[HSE06 hybrid DFT] caesium iodate (R3m), on the lattice of RbIO3 (remark: without LO-TO splitting): highest-frequency Γ mode without LO–TO splitting = 797 cm^-1
[HSE06 hybrid DFT] KRbMg₃GeP₄ (P2), +2.4% uniaxial strain along [001] (remark: without LO-TO splitting): highest-frequency Γ mode without LO–TO splitting = 380 cm^-1
[DFT (PBEsol)] LaLuNb₂O₈ (Cm), +2% biaxial strain in the (001) plane (remark: without LO-TO splitting): highest-frequency Γ mode without LO–TO splitting = 849 cm^-1
[DFT (PBEsol)] LaTiN₂ (R3̄m) (remark: without LO-TO splitting): highest-frequency Γ mode without LO–TO splitting = 584 cm^-1
[PET-MAD-S 1.6 (machine-learned potential)] IrIn₆ (P4/mmm), +3% biaxial strain in the (110) plane (remark: without LO-TO splitting): highest-frequency Γ mode without LO–TO splitting = 168 cm^-1
[MACE-MPA-0+D3(BJ) (machine-learned potential)] Li₅InO₄ (C2/m) (remark: without LO-TO splitting): highest-frequency Γ mode without LO–TO splitting = 624 cm^-1
[rVV10] HfTi₃S₃Se₅ (P3m1) (remark: without LO-TO splitting): highest-frequency Γ mode without LO–TO splitting = 321 cm^-1
[HSE06 hybrid DFT] Cu3Au-type TiIr₃, -1% biaxial strain in the (001) plane (remark: without LO-TO splitting): highest-frequency Γ mode without LO–TO splitting = 216 cm^-1
[DFT (PBEsol)] Cd₅SSe₃Te (R3m) (remark: without LO-TO splitting): highest-frequency Γ mode without LO–TO splitting = 273 cm^-1
[r2SCAN meta-GGA] Na₂ZnSiTe₄ (I4̄) (remark: without LO-TO splitting): highest-frequency Γ mode without LO–TO splitting = 353 cm^-1
[HSE06 hybrid DFT] HfAuCu₄ (F4̄3m), +2% biaxial strain in the (001) plane, other dimensions held (remark: without LO-TO splitting): highest-frequency Γ mode without LO–TO splitting = 301 cm^-1
[PET-OMAD-S (machine-learned potential)] Zn₃Al₂ (I4/mmm) (remark: without LO-TO splitting): highest-frequency Γ mode without LO–TO splitting = 239 cm^-1